Zn2K2O3 (space group P2_1/c, #14) by r2SCAN => mean Bader basin volume (K) 17.9 Å³, mean Bader basin volume (Zn) 11.2 Å³, mean Bader basin volume (O) 15.1 Å³
Pt3Ca2GeSi4 (space group P-4m2, #115) by r2SCAN => mean Bader basin volume (Ca) 13.0 Å³, mean Bader basin volume (Pt) 25.9 Å³, mean Bader basin volume (Ge) 18.7 Å³, mean Bader basin volume (Si) 13.6 Å³
In2Ag3Sc4 (space group C2/m, #12) by r2SCAN => mean Bader basin volume (Sc) 12.9 Å³, mean Bader basin volume (Ag) 25.5 Å³, mean Bader basin volume (In) 28.3 Å³
SnZnPt (space group F-43m, #216) by r2SCAN => mean Bader basin volume (Pt) 24.4 Å³, mean Bader basin volume (Zn) 14.1 Å³, mean Bader basin volume (Sn) 20.1 Å³
Mn2ZnCuBa2F14 (space group C2/c, #15) by r2SCAN+U => mean Bader basin volume (Ba) 23.0 Å³, mean Bader basin volume (Cu) 9.1 Å³, mean Bader basin volume (Zn) 9.1 Å³, mean Bader basin volume (Mn) 7.4 Å³, mean Bader basin volume (F) 13.1 Å³
Sn5Y8Sb (space group I-4, #82) by r2SCAN => mean Bader basin volume (Y) 18.2 Å³, mean Bader basin volume (Sn) 42.4 Å³, mean Bader basin volume (Sb) 42.0 Å³
V3C2 (space group Cmcm, #63) by r2SCAN => mean Bader basin volume (V) 8.9 Å³, mean Bader basin volume (C) 10.8 Å³
VCuFrF6 (space group Imma, #74) by r2SCAN+U => mean Bader basin volume (Fr) 40.7 Å³, mean Bader basin volume (Cu) 8.7 Å³, mean Bader basin volume (V) 7.7 Å³, mean Bader basin volume (F) 14.2 Å³
Rh5LaSrAs2 (space group P4/mmm, #123) by r2SCAN => mean Bader basin volume (Sr) 17.5 Å³, mean Bader basin volume (La) 18.1 Å³, mean Bader basin volume (Rh) 18.8 Å³, mean Bader basin volume (As) 18.4 Å³
TiZr2C3 (space group P-3m1, #164) by r2SCAN => mean Bader basin volume (Zr) 11.2 Å³, mean Bader basin volume (Ti) 8.4 Å³, mean Bader basin volume (C) 13.9 Å³
CuPbTlAs2S5 (space group P-1, #2) by r2SCAN => mean Bader basin volume (Tl) 31.6 Å³, mean Bader basin volume (Pb) 24.3 Å³, mean Bader basin volume (Cu) 14.9 Å³, mean Bader basin volume (As) 19.4 Å³, mean Bader basin volume (S) 26.4 Å³
Sr2CaTaO6 (space group C2/m) by r2SCAN => mean Bader basin volume (Sr) 17.2 Å³, mean Bader basin volume (Ca) 11.1 Å³, mean Bader basin volume (Ta) 8.8 Å³, mean Bader basin volume (O) 15.0 Å³
CsNiC2N2Cl (space group I4/mmm, #139) by r2SCAN => mean Bader basin volume (Cs) 38.4 Å³, mean Bader basin volume (Ni) 9.9 Å³, mean Bader basin volume (C) 11.0 Å³, mean Bader basin volume (N) 18.8 Å³, mean Bader basin volume (Cl) 31.2 Å³
CuEuAs (space group P6_3/mmc, #194) by r2SCAN => mean Bader basin volume (Eu) 19.8 Å³, mean Bader basin volume (Cu) 16.8 Å³, mean Bader basin volume (As) 26.5 Å³
CrMnAlB2 (space group Amm2) by r2SCAN => mean Bader basin volume (Cr) 10.7 Å³, mean Bader basin volume (Mn) 11.1 Å³, mean Bader basin volume (Al) 7.0 Å³, mean Bader basin volume (B) 9.1 Å³
In2Y2La (space group P4/mbm, #127) by r2SCAN => mean Bader basin volume (La) 32.5 Å³, mean Bader basin volume (Y) 20.4 Å³, mean Bader basin volume (In) 38.1 Å³